Within DD-RSH-CAM, SeO2Cl2 [Fdd2, #43] is found to have a calculated band gap of 6.18 eV.

Within N12-SX, 1T-SnSe2 [P-3m1] (+1.5% biaxial strain in the (10-10) plane) is found to have a calculated band gap of 1.36 eV. Experimentally, unstrained SnSe2 (P-3m1) has a band gap of 1.03 eV.

CsUO3Br [P21/m, #11] was studied in r2SCAN, where its calculated band gap equals 2.11 eV.

Hg3ZnSe3Te [Pm, #6] (cell parameters taken from Cd3ZnSe3Te) was studied in HISS, where its calculated band gap equals 0.67 eV.

In3Ga3P2As4 [P3m1, #156] (biaxially strained by +1.6% in the (11-20) plane) was studied in HSE06, where its calculated band gap equals 0.58 eV.

ScBiTe3 [P-1, #2] was studied in B3PW91, where its calculated band gap equals 1.90 eV.

ZnAl4As4S [R3m, #160] (biaxially strained by -3.6% in the (0001) plane) was studied in M05, where its calculated band gap equals 2.83 eV.

Within PBEsol+D3, In3Ga2SbAs4 [Cm, #8] is found to have a calculated band gap of 0.00 eV.

YTi2Co2 [I4/mmm, #139] was studied in PBEsol+DMFT, where its calculated band gap equals 0.00 eV.

Al2NAs [Pmma, #51] was studied in r2SCAN, where its calculated band gap equals 0.38 eV.

Within GW (G0W0 from HSE06), CsSbN2 [Fd-3m, #227] (at 1 gigapascals) is found to have a calculated band gap of 2.13 eV.

Na2YSbO4 [P2/m, #10] was studied in HSE06, where its calculated band gap equals 2.21 eV.

Nb2Co2In [P4/mbm] (-1.5% uniaxial strain along [100]) was studied in r2SCAN, where its calculated band gap equals 0.00 eV.

AuAsS [Pca21] (+1.5% biaxial strain in the (001) plane) was studied in r2SCAN+D3(BJ), where its calculated band gap equals 0.61 eV.

orthorhombic ZnGeN2 (uniaxially strained by +2% along [001]) was studied in HSE06, where its calculated band gap equals 3.08 eV. As measured, unstrained ZnGeN2 (orthorhombic, Pna21) has a band gap of 3.3 eV.

Ba2ZrS2Te2 [I4/mmm, #139] (uniaxially strained by -3% along [001]) was studied in PBE0-1/3, where its calculated band gap equals 1.65 eV.